TaMoTe$_4$ (P$\bar{6}$m2, no. 187), +2% biaxial strain in the (0001) plane, other dimensions held by PBEsol => density of states within about 0.2 eV of the Fermi level 0.531 states/eV per atom
Mo3Ir (Pmm2) by LDA => density of states within about 0.2 eV of the Fermi level 1.034 states/eV per atom, mean Fermi velocity 3.661 10⁵ m/s
CuNi$_2$Co$_2$ (R3m, no. 160), +1.5% biaxial strain in the (0001) plane by LDA => density of states within about 0.2 eV of the Fermi level 1.073 states/eV per atom, spin polarisation near the Fermi level -68.90 %, largest spin moment on one atom 1.637 μB, energy relative to the unstrained cell 6.287 meV/atom
Nb2CN (R-3m), -1% biaxial strain in the (10-10) plane by PBEsol => density of states within about 0.2 eV of the Fermi level 0.317 states/eV per atom, mean Fermi velocity 7.389 10⁵ m/s, energy relative to the unstrained cell 4.589 meV/atom, mean in-plane stress, positive in tension -6.491 GPa
Pd$_2$CaSi$_2$ (I4/mmm, no. 139) by LDA => density of states within about 0.2 eV of the Fermi level 0.554 states/eV per atom
MoP (P$\bar{6}$m2, no. 187) by PBEsol => density of states within about 0.2 eV of the Fermi level 0.392 states/eV per atom, mean Fermi velocity 6.202 10⁵ m/s
GaCuO$_2$ (Cmmm, no. 65), started as Cmmm (form 1) by PBE (remark: doubtful) => density of states within about 0.2 eV of the Fermi level 0.263 states/eV per atom
WVSe$_4$, 2D sheet by PBEsol => density of states within about 0.2 eV of the Fermi level 0.555 states/eV per atom, spin polarisation near the Fermi level -7.99 %, largest spin moment on one atom 0.484 μB
Pd$_2$BaSb$_2$ (P4/mmm, no. 123), -2% biaxial strain in the (001) plane by LDA => density of states within about 0.2 eV of the Fermi level 0.528 states/eV per atom
Ge3C (P3m1), -2.4% uniaxial strain along [11-20] by LDA => density of states within about 0.2 eV of the Fermi level 0.161 states/eV per atom
diamond-cubic Ge by PBE => density of states within about 0.2 eV of the Fermi level 0.026 states/eV per atom
PtCoGeSi (Pm), +1.5% biaxial strain in the (100) plane by PBEsol => density of states within about 0.2 eV of the Fermi level 0.208 states/eV per atom, energy relative to the unstrained cell 4.705 meV/atom, mean in-plane stress, positive in tension 3.887 GPa
NiPtSi$_3$ (P3m1, no. 156) by PBEsol => density of states within about 0.2 eV of the Fermi level 0.445 states/eV per atom, Drude plasma energy (mean over directions) 6.285 eV, Drude plasma energy (in the basal plane) 6.424 eV, Drude plasma energy (along c) 5.997 eV, resistivity times mean free path, ρλ (mean over directions) 9.166 10⁻¹⁶ Ω m², resistivity times mean free path, ρλ (in the basal plane) 8.877 10⁻¹⁶ Ω m²
Hf3BC2 (I4/mmm), at 16 GPa by PBE => density of states within about 0.2 eV of the Fermi level 0.256 states/eV per atom
PtWS$_4$ (P2/m, no. 10) by PBE+D3(BJ) => density of states within about 0.2 eV of the Fermi level 0.463 states/eV per atom
Mo$_4$Ru (I4/mmm, no. 139) by PBE => density of states within about 0.2 eV of the Fermi level 0.850 states/eV per atom
AlInTi$_4$O$_2$ (P$\bar{6}$m2, no. 187) by r2SCAN => density of states within about 0.2 eV of the Fermi level 0.620 states/eV per atom
Fe$_2$NaAs$_2$ (I4/mmm, no. 139) by PBE (remark: doubtful) => density of states within about 0.2 eV of the Fermi level 0.675 states/eV per atom, spin polarisation near the Fermi level -17.35 %, largest spin moment on one atom 1.430 μB
ordered Hf$_{0.25}$Zr$_{0.75}$N (P$\bar{6}$m2, no. 187), -1.5% biaxial strain in the (0001) plane by LDA (remark: doubtful: the k-mesh, or the interpolation on it, may be too coarse) => density of states within about 0.2 eV of the Fermi level 0.291 states/eV per atom
SnPb (P4/mmm, no. 123) by optB88-vdW (remark: doubtful) => density of states within about 0.2 eV of the Fermi level 0.665 states/eV per atom, mean Fermi velocity 11.17 10⁵ m/s
Mo$_3$VN$_4$ (P$\bar{3}$m1, no. 164) by LDA => density of states within about 0.2 eV of the Fermi level 0.412 states/eV per atom
Cd3ZnS2Se2 (I4/mmm) by LDA (remark: doubtful) => density of states within about 0.2 eV of the Fermi level 0.172 states/eV per atom
NbTaCN (P3m1, no. 156), -2.4% uniaxial strain along [0001] by PBEsol => density of states within about 0.2 eV of the Fermi level 0.484 states/eV per atom, mean Fermi velocity 3.927 10⁵ m/s, energy relative to the unstrained cell 16.21 meV/atom, uniaxial stress, positive in tension -19.99 GPa
W2Ta (Fmmm), on the lattice of W2Mo by LDA => density of states within about 0.2 eV of the Fermi level 0.434 states/eV per atom, mean Fermi velocity 8.170 10⁵ m/s